polar orthorhombic (Pca21) ZrO2 with Al on 6.25% of the cation sites, Ga on 6.25% of the cation sites and compensating vacancies on 3.12% of the O sites, stress-free, one quasi-random Zr28Al2Ga2O62 cell; r2SCAN+rVV10 (remark: the polar phase is strongly distorted); average effective coordination number of Al: 4.9; average first-shell bond length of Al: 1.885 Å; average effective coordination number of Zr: 6.3; average first-shell bond length of Zr: 2.127 Å; average effective coordination number of Ga: 5.3; average first-shell bond length of Ga: 1.963 Å
nitrogen-deficient layered hexagonal Al₀.₆₇Sc₀.₃₃N (no buckling allowed) with Mg at a cation fraction of 18.8% compensated by vacancies at 6.25% of the nitrogen positions, zero pressure, one Al₂₃Sc₁₆Mg₉N₄₅ SQS; r2SCAN+rVV10; average effective coordination number of Al: 4.3; average first-shell bond length of Al: 1.963 Å; average effective coordination number of Sc: 4.8; average first-shell bond length of Sc: 2.120 Å; average effective coordination number of Mg: 4.0; average first-shell bond length of Mg: 2.092 Å
h-BN-like AlN with 25% Sc substitution on the cation sublattice, layers constrained to be planar, in-plane lattice fixed to that of wurtzite (0001) at +3% biaxial strain, one Al₃₆Sc₁₂N₄₈ special quasirandom structure; r2SCAN+rVV10; average effective coordination number of Al: 4.2; average first-shell bond length of Al: 1.924 Å; average effective coordination number of Sc: 4.7; average first-shell bond length of Sc: 2.079 Å; average effective coordination number of N: 4.2; average first-shell bond length of N: 1.956 Å
wurtzite AlN with Mg on 16.7% of the cation sites and Ta on 8.33% of the cation sites, (0001) film at -1% biaxial strain, one quasi-random Al36Mg8Ta4N48 cell; r2SCAN+rVV10; average effective coordination number of Al: 3.9; average first-shell bond length of Al: 1.886 Å; average effective coordination number of Mg: 3.9; average first-shell bond length of Mg: 2.034 Å; average effective coordination number of Ta: 3.9; average first-shell bond length of Ta: 1.938 Å
Ca-Si co-doped wurtzite AlN with 16.7% Ca and 16.7% Si on the cation sites, (0001) film, biaxial strain ε = +2%, one quasi-random cation arrangement in an Al₃₂Ca₈Si₈N₄₈ cell; r2SCAN+rVV10; average effective coordination number of Al: 3.8; average first-shell bond length of Al: 1.909 Å; average effective coordination number of Ca: 4.1; average first-shell bond length of Ca: 2.277 Å; average effective coordination number of Si: 3.8; average first-shell bond length of Si: 1.783 Å
wurtzite Al0.83Sc0.17N with In on 16.7% of the cation sites, stress-free, one quasi-random Al32Sc8In8N48 cell; r2SCAN+rVV10; average effective coordination number of Al: 4.0; average first-shell bond length of Al: 1.907 Å; average effective coordination number of In: 4.0; average first-shell bond length of In: 2.125 Å; average effective coordination number of Sc: 4.0; average first-shell bond length of Sc: 2.078 Å
B3 (zinc blende) Al₀.₆₇Sc₀.₃₃N substitutionally doped with 8.33 cation% Ca and 8.33 anion% O, zero pressure, one Al₂₈Sc₁₆Ca₄N₄₄O₄ SQS; r2SCAN+rVV10; average effective coordination number of Al: 4.0; average first-shell bond length of Al: 1.913 Å; average effective coordination number of Sc: 4.0; average first-shell bond length of Sc: 2.073 Å; average effective coordination number of Ca: 4.0; average first-shell bond length of Ca: 2.242 Å
monoclinic (P21/c) ZrO2 with Al on 6.25% of the cation sites and compensating vacancies on 1.56% of the O sites, clamped to the polar phase's (111) plane at +2% biaxial strain, in its own lowest orientation, one quasi-random Zr30Al2O63 cell; r2SCAN+rVV10; average effective coordination number of Al: 5.3; average first-shell bond length of Al: 1.946 Å; average effective coordination number of Zr: 6.6; average first-shell bond length of Zr: 2.134 Å; average effective coordination number of O: 3.3; average first-shell bond length of O: 2.118 Å
polar o-Hf₀.₅Zr₀.₅O₂ with 6.25% of the cations replaced by Al and 1.56% of the O sites left vacant as compensation, (111) film, biaxial strain ε = -1%, one quasi-random cation arrangement in a Hf₁₅Zr₁₅Al₂O₆₃ cell; r2SCAN+rVV10; average effective coordination number of Al: 4.9; average first-shell bond length of Al: 1.889 Å; average effective coordination number of Hf: 6.6; average first-shell bond length of Hf: 2.120 Å; average effective coordination number of Zr: 6.5; average first-shell bond length of Zr: 2.130 Å
wurtzite Al₀.₆₇Sc₀.₃₃N alloyed with B at 8.33% of the cation sites, (0001) film, biaxial strain ε = -3%, one quasi-random cation arrangement in an Al₂₈Sc₁₆B₄N₄₈ cell; r2SCAN+rVV10; average effective coordination number of Al: 4.0; average first-shell bond length of Al: 1.880 Å; average effective coordination number of Sc: 4.0; average first-shell bond length of Sc: 2.062 Å; average effective coordination number of B: 3.0; average first-shell bond length of B: 1.498 Å
Al,Sc-codoped polar orthorhombic (Pca2_1) Hf₀.₅Zr₀.₅O₂ with Al on 3.12% and Sc on 3.12% of the cation sites and compensating vacancies on 1.56% of the O sites, zero pressure, one Hf₁₅Zr₁₅AlScO₆₃ SQS; r2SCAN+rVV10; average effective coordination number of Al: 4.9; average first-shell bond length of Al: 1.881 Å; average effective coordination number of Hf: 6.7; average first-shell bond length of Hf: 2.125 Å; average effective coordination number of Zr: 6.6; average first-shell bond length of Zr: 2.139 Å
monoclinic (P21/c) Hf0.5Zr0.5O2 with Al on 12.5% of the cation sites and Nb on 12.5% of the cation sites, stress-free, one quasi-random Hf12Zr12Al4Nb4O64 cell; r2SCAN+rVV10; average effective coordination number of Al: 5.2; average first-shell bond length of Al: 1.922 Å; average effective coordination number of Hf: 6.6; average first-shell bond length of Hf: 2.118 Å; average effective coordination number of Zr: 6.5; average first-shell bond length of Zr: 2.121 Å
wurtzite AlN alloyed with Gd at 16.7% of the cation sites, (0001) film, biaxial strain ε = +3%, one quasi-random cation arrangement in an Al₄₀Gd₈N₄₈ cell; r2SCAN+rVV10; average effective coordination number of Al: 3.9; average first-shell bond length of Al: 1.934 Å; average effective coordination number of Gd: 4.2; average first-shell bond length of Gd: 2.274 Å; average effective coordination number of N: 3.6; average first-shell bond length of N: 1.951 Å
wurtzite AlN alloyed with Sc at 8.33% of the cation sites, (0001) film, biaxial strain ε = 0%, one quasi-random cation arrangement in an Al₄₄Sc₄N₄₈ cell; r2SCAN+rVV10; average effective coordination number of Al: 4.0; average first-shell bond length of Al: 1.894 Å; average effective coordination number of Sc: 4.0; average first-shell bond length of Sc: 2.055 Å; average effective coordination number of N: 3.9; average first-shell bond length of N: 1.902 Å
ZB AlN containing 12.5% zinc and 4.17% molybdenum (cation basis), zero pressure, one Al₄₀Zn₆Mo₂N₄₈ SQS; r2SCAN+rVV10; average effective coordination number of Al: 3.9; average first-shell bond length of Al: 1.889 Å; average effective coordination number of Zn: 3.7; average first-shell bond length of Zn: 2.001 Å; average effective coordination number of Mo: 3.9; average first-shell bond length of Mo: 1.864 Å
tetragonal ZrO₂:Al,V (P42/nmc, 9.38% Al and 9.38% V relative to all cations), zero pressure, one Zr₂₆Al₃V₃O₆₄ SQS; r2SCAN+rVV10 (remark: the tetragonal cell is distorted, and is tetragonal only on average); average effective coordination number of Al: 4.5; average first-shell bond length of Al: 1.864 Å; average effective coordination number of Zr: 6.3; average first-shell bond length of Zr: 2.130 Å; average effective coordination number of V: 4.4; average first-shell bond length of V: 1.798 Å